First-principles data

Q: What does RPBE//r²SCAN+rVV10 give for the etch step OH(g) → OH (on its neighbour Si and a further Si), with the surface's Si-Si parted (the first reaction of OH• near the Si-Si back bond of (*Si)2Si(OH)2; once the site has reacted with 1 H2O) on H-terminated Si(111) with one H per top-layer Si atom (1.15 nm² cell) (remark: r2SCAN+rVV10 missed its lab check on barriers; a barrierless path may exist; a lower path may exist; another bond may react more easily; its electronic state is in doubt; semilocal DFT tends to lower or remove radicals' barriers)?
A: The activation barrier (from the start of the path) is 0.51 eV, the transition-state energy (relative to the separated reactants) is -1.28 eV, the reverse barrier (from an intermediate) is -0.01 eV and the overall barrier (largest rise from any state to a later one) is 0.58 eV.

Task: estimate the ωB97M-V//r²SCAN+rVV10 with a CCSD(T) cluster correction result for the reaction O-H* + SiH3(NiPr2) → O-SiH3* + HNiPr2 (first ligand exchange) on SiO2(0001) α-quartz surface bearing 9.7 geminal silanols/nm² (1.44 nm² cell) (remark: r2SCAN+rVV10 missed its lab check on barriers; the saddle covers only part of the step).
Answer: activation barrier (from the adsorbed state) 0.23 eV, transition-state energy (relative to the separated reactants) -0.44 eV, reverse barrier (from the adsorbed products) 0.58 eV and overall barrier (largest rise from any state to a later one, desorption included) 0.38 eV

Q: What does r²SCAN+rVV10 give for the etch step (*Ge)2(*GeI)GeI + HF(g) → (*Ge)2GeIF + *GeHI (HF breaking the Ge-Ge dimer bond) on mono-I-terminated Ge(100)-(2×1) (one I bonded to each dimer atom) (1.28 nm² cell) (remark: this method missed its lab check on barriers; a lower path may exist)?
A: The activation barrier (from the adsorbed state) is 2.19 eV, the transition-state energy (relative to the separated reactants) is 1.95 eV and the reverse barrier is 1.20 eV.

Task: estimate the rev-vdW-DF2//r²SCAN+rVV10 result for the reaction N-H* + AlH3(NMe3) → N-AlH2(NMe3)* + H2 (first ligand exchange) on NH2/NH-terminated β-Si3N4(0001) (6.0 and 6.0 nm⁻², respectively) (1.50 nm² cell) (remark: r2SCAN+rVV10 missed its lab check on barriers).
Answer: activation barrier (from the adsorbed state) 1.09 eV, transition-state energy (relative to the separated reactants) 0.34 eV and reverse barrier (from the adsorbed products) 1.47 eV